First-principles data

1. Cd3SSe3TeZn2 in Cm: hybrid DFT (HSE06) shortest Cd nearest-neighbour distance 2.559 angstrom, largest Cd–ligand distance in the first coordination shell 2.808 angstrom